Computed values

When the (100) NbMo<sub>4</sub> surface [I4/m] (7.1 Å film) is calculated with HISS, the DOS near E<sub>F</sub> (about ±0.2 eV) is 0.711 states/eV per atom.